DFT results

formula & system & functional & remark & result \\
\hline
amorphous InGaZnO4 (cooled at 270 K/ps) & Ga atom (bonded to 4 O; 3.81 Å from the defect) at an O vacancy holding one H (charge +1; as H on metal; the missing O was bonded to 2 In and 2 Zn; nearest metals Zn at 1.7 Å, Zn at 2.0 Å, In at 2.1 Å, In at 3.0 Å and In at 3.5 Å) & r2SCAN meta-GGA & such values missed their lab check; a learned potential made the glass & ⁷¹Ga quadrupolar coupling constant C_Q -18.5 MHz; EFG tensor asymmetry 0.64 \\
amorphous Ga-Zn oxide (Ga:Zn = 2:1) & Ga atom (bonded to 4 O; 3.21 Å from the defect) at an O vacancy holding one H (charge -1; as H on metal; the missing O was bonded to 2 Ga and 2 Zn; nearest metals Ga at 1.1 Å, Ga at 1.7 Å, Zn at 2.5 Å, Ga at 3.2 Å and Zn at 3.4 Å) & LAK on r2SCAN geometries & such values missed their lab check; a learned potential made the glass; metals trap two of the electrons, and in HSE06 such forms are almost never as stable as charge +1; includes a lasting rearrangement of the glass & ⁷¹Ga quadrupolar coupling constant C_Q 14.5 MHz \\